r²SCAN predicts that the Na–F complex (Na$_\text{Ca}$–F$_\text{i}$) in fluorite calcium difluoride (in its lowest form at each charge) (remark: not checked against measurements) has a V$_{rel}$ (q = 0) of 12.2 Å³, a minimum dE_f/dε over defect orientations for biaxial tensile strain in the (001) plane, charge state 0 of -98 meV/%, a max. slope of formation energy vs. (001) biaxial tensile strain across orientational variants of the defect, charge 0 of -96 meV/%, a strain derivative of the defect formation energy for uniaxial stress along [110] (tensile strain positive), charge state 0, minimum over defect orientations of -28 meV/% and a maximum ∂E$_{form}$/∂ε over orientations, uniaxial tension along [110] with lateral relaxation, charge state 0 of -24 meV/%.
PBEsol on HSE06 geometries predicts that the Ca–Ta complex (CaHf–TaHf) in m-hafnium dioxide (charge -2, spin 1/2, about C1 symmetry, nucleus: O with 1 Ta at 2.04 Å and 2 Hf at 2.06 to 2.12 Å, 2.04 Å from the atom with the most spin) (remark: the sign means little, as η is near 1) has a ¹⁷O quadrupole coupling constant of -1.55 MHz.
harmonic transition-state theory on optB88-vdW//rev-vdW-DF2 gives the reaction SiH2I2* → SiH2I* + I* on Si-terminated MnP-type RhSi(011) (axes b < a < c) precovered with 4.4 PF3 per nm² (1.58 nm² cell) (remark: the same calculation in rev-vdW-DF2 missed its lab check on clean surfaces' barriers) a log10(k$_{f}$/s⁻¹) at 200 °C of -1.4, a log10(k$_{f}$/s⁻¹) at 300 °C of 0.9, a log10(k$_{f}$/s⁻¹) at 400 °C of 2.6, a log10 of the reverse rate coefficient in s⁻¹ per surface site at 300 °C, for unit coverages of the reacting species of -0.2 and a common logarithm of the reaction probability per surface collision from the gas phase at 300 °C, layer blocking not included of -11.7.
transition-state theory on r2SCAN+rVV10 gives the reaction Ga-O + NH3 → Ga-NH2 + H-O of one molecule with one Ga-O bond in InGaZnO$_{4}$ glass (at one 1.85 Å bond picked for a low product, with the attacked Ga bonded to 5 O, and the leaving O to 1 Ga and 2 In at angles of 97° and 150° to the bond) (remark: not checked against measurements; a learned potential made the glass; other bonds change too; the search is unsure in glasses with a metal; includes the molecule's move from another atom, where it may react more easily; the attacked bond doesn't fully break; no tunnelling or back reaction) a log10 rate coefficient (s⁻¹, molecule already at the bond, 400 °C) of 2.7 and a log10 rate coefficient (s⁻¹, molecule already at the bond, 900 °C) of 7.2.
B3LYP-D4/C-PCM predicts that the aqueous cleavage of the Si-N bond of Si(OH)2F-NHSiH3 (a cluster model of silicon nitride) by F⁻ with NH4⁺ (3 further explicit waters, etchant at 1 mol/L, its parts already together, associative path) (remark: this method missed its lab check; ωB97M-V's Si-N barriers are far below those from measured etch rates) has a free energy difference at 25 °C between the two points that fix the ωB97M-V barrier (upper minus lower) of 37.6 kJ/mol.
harmonic transition-state theory on optB88-vdW//rev-vdW-DF2 gives dissociation of adsorbed Ta(N(CH$_{3}$)$_{2}$)4(NH$_{3}$) into adsorbed Ta(N(CH$_{3}$)$_{2}$)3(NH$_{3}$) and adsorbed N(CH$_{3}$)$_{2}$ on N-terminated ε-TaN(10-11) (remark: the same calculation in rev-vdW-DF2 missed its lab check on barriers) a log10(k$_{f}$/s⁻¹) at 200 °C of 11.1, a log10(k$_{f}$/s⁻¹) at 300 °C of 11.6, a log10(k$_{f}$/s⁻¹) at 400 °C of 12.0 and a log10 of the reverse rate coefficient in s⁻¹ per surface site at 300 °C, for unit coverages of the reacting species of -9.3.
r2SCAN+rVV10 predicts that a shorted capacitor of wurtzite Al0.86Sc0.14N (0001) between Al(111) electrodes (8 cation planes thick, ordered alloy with zigzag chains of the rarer cation, fcc Al strained to fit the film, abrupt single-domain model) (remark: this method missed its lab check; an electrode reconstructed; includes any change in the interface's bonding) has a Δφ$_{Bn}$ on switching P from pointing toward the electrode to pointing away from it of -0.25 eV and an effective electrode screening length (λ$_{eff}$) of -0.009 Å.
CCSD(T)//ωB97X-D3(BJ) gives the dissociation of gaseous ZrF$_{4}$(AsH$_{3}$) into ZrF$_{4}$ and AsH$_{3}$ (remark: not checked against measurements) a BDE at 0 K of 0.29 eV.
B3LYP-D4/C-PCM gives the intermediate in the aqueous oxidation of the Si-Si bond of SiHF-Si on an edge of a ten-atom cage cut from silicon and capped with H, as on a (100) face (a cluster model of silicon) by peracetic acid with HF (3 further explicit waters, etchant at 1 mol/L, its parts already together, multistep oxidation; at this point: adduct) a silicon–silicon separation along the bond to the leaving group of 2.374 Å, a Si–O distance to the incoming group of 1.905 Å and an angle between the newly bound group and the leaving group at the reaction center of 85 deg.
r²SCAN gives an O atom (bonded to 4 In; 3.49 Å from the defect) at interstitial H (charge -1; as a hydroxyl; nearest metals In at 2.8 Å, In at 2.9 Å, Ga at 2.9 Å, In at 3.0 Å and In at 3.1 Å) in a-InGaO (In:Ga = 2:1) (remark: such values missed their lab check; a learned potential made the glass; metals trap two of the electrons, and in HSE06 such forms are almost never as stable as charge +1; includes a lasting rearrangement of the glass; the sign means little, as η is near 1) a ¹⁷O quadrupolar coupling constant C_Q of 1.72 MHz and an electric field gradient asymmetry parameter of 0.99.
In experiments on GaP (F-43m), the defect level above the valence band is 500 meV (for Ni, acceptor, Ni3+ (d7)) and the defect level below the conduction band is 0.82 eV (for Ni, acceptor, one of two levels). DD-r2SCAN predicts that a Ni-for-Ga substitution (NiGa) in gallium monophosphide (net spin 3 μB at charge 0 and 2 μB at charge -1) has an acceptor level (−1/0) above E$_{v}$ of 0.48 eV and an acceptor level (−1/0) below E$_{c}$ of 1.87 eV.
HSE06 ΔSCF on r2SCAN+rVV10 geometries gives a C atom (in C12H29HfN3; bonded to H, N and C) of the adsorbed product of the step O-Hf(NEt2)3* + H → O-Hf(NEt2)2(NEtCHMe)* + H2 (earlier: Hf(NEt2)4 binds at O-H and loses NEt2 as HNEt2) on α-cristobalite SiO2(101) with 4.9 single silanols per nm² (coverage 0.61 per nm²) (remark: not checked against measurements; the product may have lower forms; about the mean of a spin-split line) a core-level C 1s binding-energy shift (relative to C bonded to 2 H, N and C in gaseous Hf(NEt2)4, a mean over 8 such atoms) of -0.76 eV.
ωB97M-V/SMD//B3LYP-D4 gives In-N bond breaking by OH⁻(aq) in InN modeled as an InF$_{2}$(H$_{2}$O)-NHIn(OH)$_{2}$(H$_{2}$O) cluster (3 further explicit waters, etchant at 1 mol/L, hydrolysis) (remark: this method missed its lab check; the metal has fewer neighbors than in many solids, so may react far more easily than its film; the metal may hold too few waters; ωB97M-V's barriers on metals are below measured ones; forms with a further bridge, which can be much lower, were left out) an electronic part (gas phase) of the Gibbs activation barrier at 25 °C of 65.0 kJ/mol, a ΔΔG‡_solv (continuum model, 25 °C) of -2.5 kJ/mol, a ZPE contribution to ΔG‡ at 25 °C of -2.6 kJ/mol, a thermal enthalpy contribution to ΔG‡ at 25 °C of -2.3 kJ/mol and an entropic contribution (−TΔS‡) to the Gibbs free energy of activation at 25 °C of 5.4 kJ/mol.
r²SCAN gives one extra Nb atom in niobium trialuminide [#139] (having taken the site of one Al, which it pushed off, D022 structure) a relaxation volume in a 256-site supercell of 27.7 Å³ and a d$_{min}$(defect–Al) of 2.48 Å.
HSE06 on r2SCAN geometries gives a Ga atom (bonded to 4 O; 3.89 Å from the defect) at an O vacancy (charge 0; the missing O was bonded to 4 Zn; nearest metals Zn at 1.7 Å, Zn at 1.8 Å, Zn at 2.0 Å, Zn at 3.1 Å and Zn at 3.3 Å) in amorphous Ga-Zn oxide (Ga:Zn = 1:2) (remark: such values missed their lab check; a learned potential made the glass) a ⁷¹Ga quadrupolar coupling constant C_Q of 20.6 MHz.
RPBE//r2SCAN+rVV10 predicts that the etch step Cl2(g) → Cl (on 1 O and 2 Zr) + Cl (on 1 Zr) (Cl2 breaking its Cl-Cl bond) on bare monoclinic ZrO2(001) (1.07 nm² cell) (remark: not checked against measurements; the surface is metastable, as it has a lower form) has an energy of adsorption before reaction (negative = favourable) of -0.09 eV.
r2SCAN+rVV10//rev-vdW-DF2 gives the cleavage of CH$_{3}$CHCH$_{3}$* into CH$_{3}$CHCH$_{2}$* and H* on the Al/Cu-terminated (101) surface of θ-phase CuAl$_{2}$ (remark: the same calculation in rev-vdW-DF2 missed its lab check) an activation energy (E$_{a}$) relative to the adsorbed reactant state of 1.52 eV.
r²SCAN predicts that O on As's site next to Zn on Ga's site in zinc-blende GaAs [F-43m] (charge 0) has a q$_{Bader}$(Ga) averaged over 3 atoms 2.8 Å from the defect center of 0.91 e, a q$_{Bader}$(As) averaged over 3 atoms 3.2 Å from the defect center of -0.69 e, a q$_{Bader}$(As) averaged over 2 atoms 4.0 Å from the defect center of -0.67 e, a q$_{Bader}$(Ga) averaged over 2 atoms 4.2 Å from the defect center of 0.67 e, a q$_{Bader}$(As) averaged over 3 atoms 5.0 Å from the defect center of -0.67 e and a q$_{Bader}$(Ga) averaged over 3 atoms 5.1 Å from the defect center of 0.66 e.
PBEsol on rescaled r2SCAN geometries gives B at a vacancy trap site in columbium [#229] (B next to 11 Nb, including the vacancy's formation, B taken from B2H6 with release of H2) (remark: not checked against measurements) a solution energy without ZPE correction of 1.46 eV and an energy of dissolution (r2SCAN ZPVE included) of 1.06 eV.
RPBE gives Mn substituting for Mo at the coincidence interface of tetragonal MoSi2(110) with Ti-terminated TiN(111) (one solute atom per 0.71 nm², matched at 4:9 surface cells, rotated by 0.1°, TiN strained by 0.9% and 0.6%) (remark: the same calculation in r2SCAN missed its lab check; an idealized interface, with no sites tried inside the TiN; the conductor would break within itself first) a free-surface minus interface segregation energy per solute atom (Rice-Wang, negative = embrittling), with the solute on the MoSi$_{2}$ fracture surface of -0.37 eV.
r2SCAN+rVV10 on rescaled r2SCAN geometries predicts that diffusion of interstitial S in titanium monosilicide [#62] (remark: not checked against measurements) has a migration energy E$_{m}$ along [010] excluding zero-point energy of 1.50 eV and a diffusion barrier along [010] with r2SCAN zero-point correction of 1.49 eV.
HISS gives B on Si's site with added H near the interface of pseudomorphic Si0.75Ge0.25 on Si(001) (7.6 Å into the Si0.75Ge0.25 from interface 1) (remark: one site in one model; shallow levels aren't counted) a charge state stable throughout the band gap of Si$_{0.75}$Ge$_{0.25}$ of 0.00 e.
r2SCAN+rVV10//rev-vdW-DF2 predicts that the dissociation step *Ru(CH$_{2}$CHCHCH$_{2}$)(CO)$_{3}$ → *Ru(CH$_{2}$CHCHCH$_{2}$)(CO)$_{2}$ + *CO on H/Ru(0001) with 10.1 H atoms per nm² already on the surface (1.59 nm² cell) (remark: the same calculation in rev-vdW-DF2 missed its lab check on clean surfaces' barriers; the search may have missed a lower arrangement of the layer) has an E$_{a}$,app (from the gas-phase reactant) of -3.59 eV and a TS energy shift, covered minus clean surface, gas-referenced of 0.53 eV.
LAK on r2SCAN geometries predicts that an O atom (bonded to 1 In and 2 Ga at 1.82 to 2.20 Å) in amorphous In-Ga-Zn-O (In:Ga:Zn = 4:1:1) (defect-free, quenched sample 6) (remark: such values missed their lab check; a learned potential made the glass) has a ¹⁷O quadrupolar coupling constant C_Q of 5.54 MHz.